Crystal  System  Functional  Remark  log10(rate/s⁻¹) per free site from the gas at 1 Torr, 300 °C  log10(rate/s⁻¹) per free site from the gas at 1 Torr, 400 °C  log10[k(100 °C)/s⁻¹], starting from the adsorbed state  log10[k(200 °C)/s⁻¹], starting from the adsorbed state  log10[k(300 °C)/s⁻¹], starting from the adsorbed state  log10[k(400 °C)/s⁻¹], starting from the adsorbed state
α-cristobalite SiO2(101) with 4.9 single silanols per nm²  reaction O-HfCl3* + MeNH2 → O-HfCl2(NHMe)* + HCl (co-reactant's ligand exchange; following O-H* + HfCl4 → O-HfCl3* + HCl; the grafted Hf is bonded to one O and one OH of the surface), 1.63 nm² cell  transition-state theory on HSE06-D3(BJ)//r2SCAN+rVV10  r2SCAN+rVV10 missed its lab check on barriers; a lower path may exist; the products lie above the transition state; the saddle may be that of another motion  -2.4  -1.6  -10.0  -4.8  -1.3  1.1